Simulation summary

| compound | symmetry | functional | maximum sphere-projected spin moment [μB] |
|---|---|---|---|
| Mn2Au3 | C2/m | r2SCAN | 4.19 |
| FeRu3Ga2 | P4/mmm | r2SCAN | 3.08 |